{"formula": "SiHOC(CH3)(CHC(CH3)(O))(ads) → SiOC(CH3)(CHC(CH3)(O))(ads) + H(ads) on CoSi(100) (Co/Si-terminated)", "xc": "r²SCAN+rVV10//rev-vdW-DF2", "remark": "the same calculation in rev-vdW-DF2 missed its lab check; the slab's lower magnetic state isn't used", "activation barrier relative to the adsorbed reactant [eV]": 0.51}
{"formula": "polar orthorhombic (Pca21) HfO2 with Sr on 3.12% of the cation sites and compensating vacancies on 1.56% of the O sites", "case": "stress-free, one quasi-random Hf31SrO63 cell, single domain, axis 1 the long one and 3 along the polarization as counted from fluorite", "xc": "r²SCAN+rVV10", "remark": "not checked against measurements", "stiffness tensor element c44 [GPa]": 95, "stiffness tensor element c55 [GPa]": 91, "stiffness tensor element c66 [GPa]": 127}
{"formula": "NaPd3O4", "sg": "Pm-3n", "case": "r2SCAN structure", "xc": "LAK", "ballistic-limit conductance per cross-sectional area, current crossing the (001) plane [×10¹⁵ S/m²]": 0.309, "ballistic-limit conductance per cross-sectional area, current crossing the (110) plane [×10¹⁵ S/m²]": 0.344, "ballistic-limit conductance per cross-sectional area, current crossing the (111) plane [×10¹⁵ S/m²]": 0.366}
{"formula": "bare Mo(110) surface", "case": "C atom (in C6H5CoO; bonded to H, 2 C and Co; one of 5 alike) of the adsorbed product of the step CoCp(CO)2 → Co(C5H5)(CO)* + CO*, adsorbed at a surface density of 0.89 × 10¹⁴ per cm²", "xc": "RPBE ΔSCF on r²SCAN+rVV10 geometries", "remark": "its lab check passed, but had no case like this; the product may have lower forms", "C 1s binding energy (referenced to the Fermi level, calibrated to one measured line) [eV]": 284.65}